Simulation summary

added Sr atom in a-AlN, charge +2, mean over cells by r²SCAN (remark: a learned potential made the glass) -> atoms-in-molecules charge of Sr at the migration TS 1.40 e, total magnetic moment at the transition state of migration 0.0 μ_B, minimum Sr–neighbour separation at the saddle point of the migration path 2.34 Å, distortion energy of the amorphous matrix at the saddle point for migration 5.96 eV
bare, unpassivated (101) surface of the anatase polymorph of TiO2, Si atom (bonded to 2 H and 2 I) of intact adsorbed SiH2I2, coverage 0.86 per nm² by HSE06 ΔSCF on r2SCAN+rVV10 geometries (remark: not checked against measurements; at best metastable, as a reacted form is lower) -> Si 2p3/2 binding energy shift with respect to Si bound to 2 H and 2 I atoms in gaseous SiH2I2 -0.45 eV
amorphous In-Ga-Zn oxide (In:Ga:Zn = 1:1:2), O atom (bonded to 3 In and 1 Zn at 1.96 to 2.25 Å), defect-free, quenched sample 8 by LAK on r2SCAN geometries (remark: such values missed their lab check; a learned potential made the glass; the sign means little, as η is near 1) -> NQCC C_Q for ¹⁷O -1.28 MHz
gaseous W(CO)5(NCMe), name: (acetonitrile)pentacarbonyltungsten by G0W0@ωB97X-D3(BJ)//ωB97X-D3(BJ) (remark: not checked against measurements) -> binding energy of the occupied level numbered 7 from the HOMO, degenerate sets counted once 14.9 eV, binding energy of the occupied level numbered 8 from the HOMO, degenerate sets counted once 15.1 eV, binding energy of the occupied level numbered 9 from the HOMO, degenerate sets counted once 15.4 eV, binding energy of the occupied level numbered 10 from the HOMO, degenerate sets counted once 16.4 eV, binding energy of the occupied level numbered 11 from the HOMO, degenerate sets counted once 17.0 eV, binding energy of the occupied level numbered 12 from the HOMO, degenerate sets counted once 17.6 eV
Si2CN4 (space group Aea2), Pb on C's site by r²SCAN -> lead Bader net charge at a total defect charge of +1 1.30 e, lead Bader net charge at a total defect charge of 0 1.47 e, lead Bader net charge at a total defect charge of -1 1.17 e, lead Bader net charge at a total defect charge of -2 1.01 e, lead Bader net charge at a total defect charge of -3 0.92 e
bare amorphous Al2O3 surface, ligand transfer O* + COF2 → O-COF* + F*, which hands F to a top Al atom (originally bonded to 3 O), 1.11 nm² cell by r2SCAN+rVV10 (remark: not checked against measurements; one patch of a glass that a learned potential made) -> pre-reaction adsorption energy, negative for a bound state -1.44 eV, energy of the product relative to the separated reactants -2.27 eV
fluorinated wz-ZnO(10-10), 11.9 F nm⁻², ligand transfer F* + CH3COCl → Cl* + CH3COF, which hands Cl to a top Zn atom (originally bonded to 4 F and 1 O), 1.34 nm² cell by transition-state theory on ωB97M-V//r2SCAN+rVV10 (remark: r2SCAN+rVV10 missed its lab check on barriers; a higher saddle may lie on the way; other bonds change too; the barrier may be largely the molecule's release from another site; the surface is metastable, as it has a lower form) -> log10 of the kinetic constant in s⁻¹ for the adsorbed molecule passing over the barrier at 150 °C 9.0, log10 of the kinetic constant in s⁻¹ for the adsorbed molecule passing over the barrier at 250 °C 9.6, log10 of the kinetic constant in s⁻¹ for the adsorbed molecule passing over the barrier at 350 °C 10.1
non-crystalline In–Ga–Zn oxide with [In]:[Ga]:[Zn] = 3:1:1, In atom (bonded to 5 O; 3.54 Å from the defect) at an O vacancy (charge +2; the missing O was bonded to 3 In; nearest metals In at 2.2 Å, In at 2.5 Å, In at 3.1 Å, Ga at 3.5 Å and In at 3.5 Å) by LAK on r2SCAN geometries (remark: such values missed their lab check, which had only other elements; a learned potential made the glass) -> ¹¹⁵In NQCC (C_Q) -182 MHz